DFT results

initially bare Cu(111), then modified (added Br: 1.5 per nm²), recoil ejection of CuBr from the surface, kick along the outward normal to the group CuBr as a whole with ligands that it shared with its neighbours, which has 9 Cu-Cu and 2 Br-Cu bonds to the surface and whose Cu lies 2.02 Å below the highest atom, 0.66 nm² cell at 0 K, one trajectory after a recoil of 5.29 eV | r2SCAN molecular dynamics | normal kinetic energy of CuBr at 217.18 fs: 0.50 eV | normal kinetic energy of CuBr at 282.95 fs: 0.30 eV